Calculated properties

At the DFT-r2SCAN level, an In atom (neighbours O at 2.05, 2.07, 2.13, 2.29 and 2.45 Å; nearest metal Zn at 3.17 Å; 2.66 Å from the defect) at an O vacancy holding two H (charge +1; as two H on metals; the missing O was bonded to 1 Ga and 3 Zn; nearest metals Zn at 1.8 Å, Zn at 1.9 Å, Zn at 2.6 Å, Ga at 3.1 Å and In at 3.4 Å) in amorphous form of InGaZnO4 (remark: a learned potential made the glass; the structure isn't a minimum in HSE06; this method's Ga and In couplings were 30 to 70% too small in two measured radicals; the isotropic part lacks core polarization; this form is never the stable one in HSE06) shows a ¹¹⁵In hyperfine tensor average (Axx + Ayy + Azz)/3 of -72.6 MHz, a principal ¹¹⁵In hyperfine coupling constant of least magnitude of -70.5 MHz, a ¹¹⁵In hyperfine coupling tensor principal component (intermediate in magnitude) of -73.3 MHz and a principal value of A(¹¹⁵In) with the largest magnitude of -73.9 MHz.